Q: What does DFT-HSE06 give for the point defect Ga_{Zn} (next to 8 Zn) in YScZn6 (P4/mmm, No. 123) (site fraction 1/24)?
A: The density of states within about 0.4 eV of the Fermi level is 0.275 states/eV per atom.

Q: What does r²SCAN+SOC give for SrCaRhAgN (Pmmm, No. 47)?
A: The density of states within about 0.4 eV of the Fermi level is 0.371 states/eV per atom and the energy of mixing from Ca2RhAgN and Sr2RhAgN in the P4/mmm structure is 16.29 meV/atom.

Q: What does rMS-RPBEl give for Nb substituting for Zr in MgZrAuAg (F-43m) (1 in 8) (remark: doubtful: it includes the strain energy of another functional's geometry)?
A: The substitution energy is 1.46 eV.

Q: What does DFT-r2SCAN give for WMnNi2(100) (I4/mmm, No. 139) (film thickness 5.3 Å) (remark: doubtful: it includes the strain energy of another functional's geometry)?
A: The surface energy is 2.48 J/m².

Q: What does SevenNet-0 (machine-learned potential) give for KV2Br2Cl4 (C2)?
A: The transverse speed of sound in a polycrystal is 1.333 km/s and the elastic Debye temperature is 145.0 K.

Q: What does DFT-PBEsol give for Ir substituting for Co in Fe6CoNi5 (P4/mmm) (1 in 4)?
A: The density of states within about 0.4 eV of the Fermi level is 0.978 states/eV per atom, the spin polarisation near the Fermi level is -14.10 %, the net spin moment of the cell is 76.56 μB and the largest spin moment on one atom is 2.604 μB.

Task: estimate the DFT-PBEsol result for Co3NiCu2(11-20) (P-6m2, No. 187) (film thickness 4.9 Å).
Answer: surface energy 2.57 J/m²

Task: estimate the AM05+SOC result for the point defect Sn_{Al} in Nb2AlC MAX phase (x_Sn = 25%).
Answer: density of states within about 0.4 eV of the Fermi level 0.424 states/eV per atom